formula & symmetry & system & method & remark & isotropic ⁶⁹Ga hyperfine coupling a [MHz] & axial ⁶⁹Ga hyperfine coupling b (A∥ = a + 2b) [MHz] \\
\hline
wurtzite gallium nitride & P6₃mc & Li_Ga center, charge 0, spin 1, about Cs symmetry, nucleus: Ga with 4 N at 1.91 to 1.96 Å, 3.84 Å from the atom with the most spin, mean of 2 alike & DD-PBE0 on HSE06 geometries & the isotropic part lacks core polarization & -7.29 & 0.79 \\